{"compound": "CuSbF6", "space_group": "R-3", "method": "DFT (r2SCAN)", "N(E) within ~0.4 eV of EF [states/eV per atom]": 0.256, "DOS spin polarization near EF [%]": -58.01, "largest on-site spin moment [μB]": 0.173}
{"compound": "HfZr2CrC4", "space_group": "P1", "system": "P1 order", "method": "HSE03", "N(E) within ~0.4 eV of EF [states/eV per atom]": 0.208, "DOS spin polarization near EF [%]": 47.26, "largest on-site spin moment [μB]": 2.511}
{"compound": "FeSn₅", "space_group": "I4/mcm, tetragonal", "method": "HSE12", "N(E) within ~0.4 eV of EF [states/eV per atom]": 0.443, "DOS spin polarization near EF [%]": -3.67, "largest on-site spin moment [μB]": 3.403}
{"compound": "MnCu14Sn", "space_group": "P4/mmm", "method": "mTASK", "N(E) within ~0.4 eV of EF [states/eV per atom]": 0.262, "DOS spin polarization near EF [%]": 0.34, "largest on-site spin moment [μB]": 4.358}
{"compound": "Ba₄TiRu₃O₁₂", "space_group": "R3̄m, rhombohedral", "system": "at 7.5 GPa", "method": "DFT-PBEsol", "N(E) within ~0.4 eV of EF [states/eV per atom]": 0.458, "DOS spin polarization near EF [%]": -11.73, "largest on-site spin moment [μB]": 0.722}
{"compound": "Mn₆B₂Si", "space_group": "Immm, orthorhombic", "system": "-0.8% biaxial strain in the (100) plane", "method": "DFT-PBEsol", "N(E) within ~0.4 eV of EF [states/eV per atom]": 1.094, "E_strain [meV atom⁻¹]": 2.119, "mean in-plane stress (negative in compression) [GPa]": -4.496}
{"compound": "Y₂ScNi₉", "space_group": "R3̄m, rhombohedral", "system": "at 4.5 GPa", "method": "DFT-PBEsol", "N(E) within ~0.4 eV of EF [states/eV per atom]": 0.972, "DOS spin polarization near EF [%]": -1.81, "largest on-site spin moment [μB]": 0.028}
{"compound": "BaSr₃Au₄Sn₄", "space_group": "C2/m, monoclinic", "method": "TPSS", "N(E) within ~0.4 eV of EF [states/eV per atom]": 0.578}
{"compound": "LiVTe₂", "space_group": "P6̄m2, hexagonal", "method": "LAK", "N(E) within ~0.4 eV of EF [states/eV per atom]": 0.557}
{"compound": "FeCoPd₄Ni₁₀", "space_group": "C2/m, monoclinic", "system": "+0.5% uniaxial strain along [010]", "method": "hybrid DFT (HSE06)", "N(E) within ~0.4 eV of EF [states/eV per atom]": 0.323, "DOS spin polarization near EF [%]": -34.67, "largest on-site spin moment [μB]": 3.404}
{"compound": "Y₅Mn₃Sb₈", "space_group": "R3̄m, rhombohedral", "method": "DFT (r2SCAN)", "N(E) within ~0.4 eV of EF [states/eV per atom]": 0.392, "DOS spin polarization near EF [%]": 69.93, "largest on-site spin moment [μB]": 4.173}
{"compound": "WNi₂Si₃", "space_group": "Pmc2₁, orthorhombic", "system": "-0.75% biaxial strain in the (100) plane", "method": "DFT (r2SCAN)", "N(E) within ~0.4 eV of EF [states/eV per atom]": 0.224, "E_strain [meV atom⁻¹]": 1.357, "mean in-plane stress (negative in compression) [GPa]": -2.205}